| Crystal | Space group | Case | Theory | Result |
|---|---|---|---|---|
| orthorhombic TiCoSi | Pnma | (210) facet | r²SCAN | H$_2$O adsorption energy ΔE$_{ads}$ in the molecular state from r2SCAN -1.03 eV |
| CaHfO3 | R3c | (02-21) surface | r²SCAN | surface formation energy 1.62 J/m^2 |
| triclinic Ni$_7$RhGe$_8$ | P-1 | - | r²SCAN | formation energy -0.30 eV/atom |
| Bi4As3Se | Pm | - | r2SCAN+rVV10 | theoretical density 8.55 g cm⁻³; decomposition energy ΔE$_d$ (compound minus competing phases) 58 meV/atom; cohesive energy 2.83 eV/atom; density of states at the Fermi level 0.36 per eV per atom |
| tetragonal Fe$_6$AlGe | P4/mmm | - | r2SCAN with the RPA's correction | average vacancy-set energy with RPA correction 1.60 eV |
| triclinic CaZn$_{15}$Si$_8$O$_{40}$ | P1 | - | HSE06 | calculated band gap E$_g$ 4.43 eV |
| Cd2SeS | P3m1 | - | HSE06 | hole Fermi surface complexity factor (HSE06) 1.1; hole mass m$_h$ along the lowest-mass direction with the HSE06 hybrid functional 0.48 mₑ; m$_h$* in the heaviest direction (HSE06) 2.55 mₑ; smallest HSE06-calculated vertical energy distance from the hole band to the next band near the VB edge 0.12 eV; assured N$_v$*K* for holes (HSE06) 1.1; assured m*$_{DOS}$,h (HSE06) 0.67 mₑ |
| cubic Cu$_3$TiSe$_4$ | P-43m | (100) facet | r²SCAN | work function 5.13 eV |
| TiTa8 | I4/mmm | - | r2SCAN+rVV10 | formation energy 0.03 eV/atom |
| orthorhombic LiMoO$_2$(AsO$_4$) | Pna2$_1$ | - | HSE06 | calculated band gap E$_g$ 4.10 eV |
| monoclinic Tl$_2$Te$_5$ | C2/m | (110) facet | the study of adsorption in HSE06+D4 (starting from r2SCAN+rVV10's structures) | ΔE$_{ads}$(CO) at the HSE06-D4 level -0.14 eV |
| orthorhombic MoPt$_2$Si$_3$ | Pmc2$_1$ | (010) facet, slab: large | r²SCAN | r2SCAN-calculated adsorption energy E$_{ads}$ for CO -1.275 eV |